Computed values

Calculations on the reaction TiCpCl3* → Ti(cyclo[CCHCHCHCH])Cl3* + H* on Si-terminated TiSi(210) (axes b < c < a) with rev-vdW-DF2 (remark: this method missed its lab check; the barrier may be too low, as DFT didn't follow the whole path) yield an activation barrier relative to the adsorbed reactant of 1.13 eV and a transition-state energy relative to the gas-phase reactant of -0.95 eV.
With LAK on r²SCAN geometries, we obtain for an O atom (bonded to 2 Ga and 1 Zn; 3.71 Å from the defect) at interstitial H (charge -1; as a hydroxyl; nearest metals Ga at 2.5 Å, In at 2.8 Å, Zn at 3.1 Å, Ga at 3.2 Å and Zn at 5.4 Å) in low-density a-InGaZnO4 (ρ = 5.24 g/cm³) (remark: such values missed their lab check; a learned potential made the glass; it may ionize in a larger cell; metals trap two of the electrons, and in HSE06 such forms are almost never as stable as charge +1; includes a lasting rearrangement of the glass) a ¹⁷O QCC (C_Q) of 4.70 MHz.
With DD-RSH-CAM, we obtain for an Ag_Ge center in zinc blende GeSi (remark: a charge may not be stable) a lower end of the stable charge-state range of -2 e.
With r²SCAN+rVV10, we obtain for a single Ru adatom on bare WC(0001), ending in W a nearest W neighbor distance at the minimum-energy binding site of 2.47 Å, a height h at the preferred adsorption site, above the top atom of the clean surface of 1.83 Å, a Bader charge at the most stable site of -0.60 e and an adatom local spin magnetic moment, magnitude, by Hirshfeld analysis at the energetically most favourable site of 0.66 Bohr magnetons.
With DFT (r2SCAN), we obtain for B_Si-F_i in Si (charge 0, C1 but nearly Cs symmetry, local vibrational mode: the 3rd highest of 4) a fraction of the mode's kinetic energy localized on the defect's B atom of 0.78, a kinetic energy fraction of the mode localized on the larger contributor of the 2 Si neighbors at 2.09 Å from the defect B of 0.09, a fraction of the mode's kinetic energy on a Si atom 2.09 Å from the defect's B atom (smaller fraction of 2 such atoms) of 0.09 and a vibration angle of the defect's B atom from a ⟨110⟩ direction of 1 deg.
Calculations on a Cu_In center in bixbyite In2O3 (In site with O coordination number 6 and average bond distance 2.18 Å, supercell moment 2 μB for charge 0, 1 μB for charge -1, metastable atomic arrangement for charge -1) with DD-r²SCAN (remark: the host also self-traps holes; such values missed their lab check) yield a luminescence band width at 0 K for capture of a hole by the defect with charge -1 of 0.46 eV.
With r²SCAN + a Boltzmann size-effect model, we obtain for Ta3Be2 [#127] ((111) single crystal, in-plane transport perpendicular to [10-1], fully diffuse surface scattering (p = 0)) (remark: not checked against measurements; its bulk resistivity comes from a calculation that missed its lab check; the phonons aren't converged) an electrical resistivity at T = 295 K for a square cross-section interconnect line with 5 nm width of 60.3 μΩ cm, an electrical resistivity at T = 295 K for a square cross-section interconnect line with 10 nm width of 47.5 μΩ cm and an electrical resistivity at T = 295 K for a square cross-section interconnect line with 20 nm width of 41.5 μΩ cm.
With HSE06 on r²SCAN+rVV10 geometries, we obtain for a substrate-free ZrO2 film with a thickness of 2 cation layers, cut parallel to the (010) plane of the polar Pca21 crystal (polar along c, each face carrying 2 H2O per 27 Å² surface cell) (remark: not checked against measurements; sensitive to the arrangement of H; the k-mesh can miss a band edge) a mean IE of the two faces of 8.07 eV, an electron affinity averaged over both surfaces of 1.76 eV and a computed electronic band gap (counting any surface states) of 6.3 eV.
With ωB97X-D3(BJ), we obtain for gaseous Ta(OEt)2 (name: diethoxotantalum) (remark: a ground state's spin is unsure) a ZPE of 3.849 eV.
Calculations on the reaction 5/8 Mo3Si(s) + SiH2Cl2(g) → 3/8 Mo5Si3(s) + 1/2 SiCl4(g) + H2(g) with optB88-vdW//rev-vdW-DF2 (remark: not checked against measurements) yield a reaction energy without zero-point or thermal corrections of -0.36 eV, a Gibbs free energy change at 200 °C for gaseous reactants and products each at 1 bar of -0.55 eV, a Gibbs free energy change at 300 °C for gaseous reactants and products each at 1 bar of -0.58 eV and a Gibbs free energy change at 400 °C for gaseous reactants and products each at 1 bar of -0.62 eV.
With optB88-vdW//r²SCAN+rVV10, we obtain for the reaction [C2H3O2]* + Hf(NMe2)4 → NMe2* + [C2H3O2]Hf(NMe2)3 (Hf(NMe2)4 = tetrakis(dimethylamido)hafnium) at a full inhibitor layer of acetic acid (bound by AcOH + OH* → C2H3O2* + H2O; 3.4 per nm²), less one molecule per cell, on amorphous WO3 surface bearing 4.1 OH groups per square nanometer, a model of the native oxide on W metal (1.46 nm² supercell) (remark: not checked against measurements; from a constrained structure, not a true saddle; may be too low, as electrons probably enter the slab's coarsely sampled conduction band; one patch of a glass that a learned potential made) an apparent barrier (transition state vs. separated reactants) of -0.08 eV and an ETS − EIS, with the adsorbed state as initial state (IS) of 1.62 eV.
With transition-state theory on r²SCAN+rVV10, we obtain for bis(acetylacetonato)dioxomolybdenum adsorbed on β-Si3N4(0001) with 6.0 OH/nm² and 6.0 NH/nm² (in-plane cell area 1.50 nm², pressure of the gas 10 Pa) (remark: not checked against measurements; the slab has a lower form) a log10 of the equilibrium site occupancy (fraction of sites) by the intact molecule at 250 °C, neglecting reactions of -2.9.